Simulation summary

ordered GaSe0.5S0.5 [No. 31], (100) surface plane, d_slab = 9.3 Å / DFT-LDA (remark: doubtful: it includes the strain energy of another functional's geometry) / surface energy 0.7 J/m2
TiO2(B) [No. 12], (001) surface plane, d_slab = 12.5 Å / DFT (PBEsol) / surface energy 0.6 J/m2; vs observed: TiO2 (rutile, P42/mnm): mean surface energy 2.2 J/m² (calorimetry)
RuCo3Ni2 [No. 156], (11-20) surface plane, d_slab = 5.1 Å / DFT (PBEsol) / surface energy 2.9 J/m2
ferroelectric NaNO2, (010) surface plane, d_slab = 8.2 Å / DFT (PBE) / surface energy 0.3 J/m2
rhombohedral Bi [No. 166], (10-11) surface plane, d_slab = 18.9 Å / SevenNet-0 (machine-learned potential) / surface energy 0.2 J/m2; vs observed: Bi (phase not stated): mean surface energy 0.501 J/m² (509 to 518 K)
GaInO3 [No. 148], (0001) surface plane, d_slab = 9.4 Å / DFT-LDA (remark: doubtful: it includes the strain energy of another functional's geometry) / surface energy 1.4 J/m2
SrPbCl4 [No. 166], (11-20) surface plane, d_slab = 5.0 Å / DFT (PBE) / surface energy 0.1 J/m2
trigonal Te [P3121], (0001) surface, 11.9 Å film / PET-MAD-S 1.6 (machine-learned potential) / surface energy 0.5 J/m2
CsCNS [No. 62], (100) surface plane, d_slab = 15.9 Å / DFT (PBEsol) / surface energy 0.1 J/m2
CoGa3 [No. 136], (100) surface plane, d_slab = 12.5 Å / PET-OMat-S (machine-learned potential) / surface energy 1.4 J/m2
TaNiAl2 [I-4m2], (100) surface, 5.6 Å film / SevenNet-l3i5 (machine-learned potential) / surface energy 1.9 J/m2
MnNiAs [F-43m], (110) surface, 6.0 Å film / DFT-LDA (remark: doubtful: it includes the strain energy of another functional's geometry) / surface energy 1.8 J/m2
MgZnSSe [No. 156], (11-20) surface plane, d_slab = 8.1 Å / RPBE+D3 (remark: doubtful: it includes the strain energy of another functional's geometry) / surface energy 0.5 J/m2
ordered Sn0.5Si0.5O2 [No. 31], (100) surface plane, d_slab = 8.9 Å / SevenNet-l3i5 (machine-learned potential) / surface energy 1.0 J/m2
wurtzite AlN, (10-10) surface plane, d_slab = 8.1 Å / PET-MAD-S 1.6 (machine-learned potential) / surface energy 2.3 J/m2
NaCdSb [No. 62], (010) surface plane, d_slab = 9.4 Å / DFT-LDA (remark: doubtful: it includes the strain energy of another functional's geometry) / surface energy 0.5 J/m2
Fe5PtNi4 [No. 47], (110) surface plane, d_slab = 4.2 Å / DFT (PBE) / surface energy 2.0 J/m2
Au2CuSn3 [P-3m1], (10-10) surface, 3.7 Å film / PET-OMAD-S (machine-learned potential) / surface energy 0.6 J/m2
vacancy-ordered double perovskite Rb2TiCl6 [Fm-3m], (111) surface, 17.7 Å film / DFT-LDA (remark: doubtful: it includes the strain energy of another functional's geometry) / surface energy 0.1 J/m2
Cs3Rb3Cl3IBr2 [No. 35], (010) surface plane, d_slab = 8.7 Å / SevenNet-0 (machine-learned potential) / surface energy 0.1 J/m2
orthorhombic PtSi [Pnma], (010) surface, 7.3 Å film / PET-OMat-S (machine-learned potential) / surface energy 1.4 J/m2
rock-salt TiN, (001) surface plane, d_slab = 10.6 Å / LDA (VWN) (remark: doubtful: it includes the strain energy of another functional's geometry) / surface energy 1.8 J/m2
PtIr [No. 166], (11-20) surface plane, d_slab = 6.9 Å / PET-OMAD-S (machine-learned potential) / surface energy 2.6 J/m2
TaMoC2 [No. 187], (11-20) surface plane, d_slab = 5.9 Å / MACE-MPA-0 (machine-learned potential) / surface energy 2.8 J/m2